Simulation summary

* Ta5W3N6 (C2/m): DFT (r2SCAN) calculated band gap Eg 0.00 eV
* Sr3Mg2Ag2As4 (P-3m1): DFT-PBEsol atomic volume 24.4 Å³ per atom
* Mo5W4Al (P4/mmm), on the lattice of Ta5W4Al: DFT (r2SCAN) mean NN distance 2.767 Å, average distance from the Mo site to its first coordination shell 2.957 Å
* Mg2Ti2Ir2InAl (P-4m2), +0.5% biaxial strain in the (001) plane: HSEsol strong-absorption edge at α = 10 × 10⁴ cm⁻¹ 1.880 eV, optical reflectivity at a wavelength of 589 nm 53.71 %, optical constant n at 589 nm 6.152, imaginary part of the refractive index at 589 nm 1.418, optical constant n at 193 nm 1.572, imaginary part of the refractive index at 193 nm 2.672
* Sr2PtAuGa12 (I4/mmm): DFT (r2SCAN) D(E) averaged from about 0.4 eV below to about 0.4 eV above EF 0.264 states/eV per atom
* SnIn2GeP4 (Fmm2), -3% biaxial strain in the (001) plane: hybrid DFT (HSE06) D(E) averaged from about 0.2 eV below to about 0.2 eV above EF 0.085 states/eV per atom
* Ni2Fe2Co2Pd (Pm), Pm order with 46% unlike pairs: DFT (r2SCAN) D(E) averaged from about 0.4 eV below to about 0.4 eV above EF 0.892 states/eV per atom, spin polarization ratio near the Fermi energy -70.12 %, maximum site-projected spin moment 2.885 Bohr magnetons
* C4H12Ag2N4O8Pt (P2_1/c), at 1.5 GPa: DD-RSH-CAM calculated band gap Eg 4.80 eV
* ZrCu2Sn (P63/mmc), -3.6% biaxial strain in the (0001) plane, other dimensions held: DFT (r2SCAN) calculated band gap Eg 0.00 eV
* Ba2SrWS6 (C2/m): hybrid DFT (HSE06) D_calc 4.609 g/cm³, mean NN distance 2.578 Å, cell parameter a 12.19 Å, b lattice parameter 7.080 Å, unit cell dimension c 7.398 Å, angle between the a and c axes of the conventional cell 123.5 degrees
* Y6Ru4ZnCd (P4/mmm), -1.5% uniaxial strain along [001]: DFT (r2SCAN) ⟨ε⊥⟩ 0.410 %
* Rb2NbCl6 (Fm-3m): AM05 bulk modulus 11 GPa